Calculated properties

[DD-r²SCAN] baddeleyite-type HfO2, point defect Pb_Hf, total spin moment of 1 μB in the -1 charge state and 0 μB in the -2 charge state (remark: one charge is never the lowest (negative U); such barriers missed their lab check, and real ones can be far lower): classical capture barrier from the configuration-coordinate curves (electron capture at charge -1) = 0.91 eV, Marcus capture barrier (electron capture at charge -1) = 0.89 eV